Computed values

When a lone Mo adatom on the Zr-alloyed Co(0001) surface, with Zr in 25% of top-layer sites is calculated with RPBE (remark: not checked against measurements; functionals disagree on its spin; the added element's arrangement is assumed), the energy barrier for the exchange mechanism with a surface atom is 1.387 eV.
We ran r2SCAN+rVV10 on a lone Ru adatom on the Ni-alloyed Mo(110) surface, with Ni in 25% of top-layer sites (remark: not checked against measurements; the added element's arrangement is assumed) and found that its energy barrier for the exchange mechanism with a surface atom is 1.041 eV.
We ran r2SCAN+rVV10 on an isolated Ir adatom on Ir(111) with 0.25 ML of Bi substituted into the surface layer (remark: not checked against measurements; the adatom is metastable, as it's lower once it enters or rearranges the surface; it may sink or react before it hops; the added element's arrangement is assumed) and found that its energy barrier for the exchange mechanism with a surface atom is 0.209 eV.